Simulation summary

Hf₂CN in P4/mmm, tetragonal | r²SCAN | ΔHf -1.6 eV per atom
LaRh₃Zn₂ in P6/mmm, hexagonal | r²SCAN | mean atomic volume 17 Å³/atom
NiMn₂Te₄ in Fd-3m, cubic, double counting: fixed, kelvin: 600, wavelength: 532 | r2SCAN+DMFT at 600 K with no U on the anions and a fixed double counting | energy gap of the paramagnetic phase in the DMFT optical-response calculation 0.0 eV | DMFT-calculated reflectivity R at λ = 532 nm 48 % | optical absorption coefficient α at λ = 532 nm (DMFT) 60.8 per μm | DMFT optical spectral weight below 0.5 eV relative to band theory 101 % | DMFT solar absorptance of a flat metal surface 46 % | T_vis of a 10 nm metal film from DMFT 35 %
NiHf2N2 in I4/mmm | Eliashberg theory (on r2SCAN's linear response, with PBEsol's spin-orbit correction) | r2SCAN electronic specific heat coefficient γ, including any spin-orbit correction 5.09 mJ/(mol K²) | Tc (anisotropic Eliashberg, r2SCAN, any SOC correction included) 0.3 K | EPC constant λ 0.34 | Tc from the isotropic Eliashberg equations using r2SCAN with any SOC correction applied 0.0 K | λ⟨ω²⟩ (r2SCAN, with any SOC correction) 393 meV² | ω_log 21.2 meV